## vacancy-ordered double perovskite Rb₂SeBr₆ (space group Fm3̄m), uniaxial [111] strain of +2.4%, laterally clamped
DD-r²SCANH results
calculated band gap Eg: 3.49 eV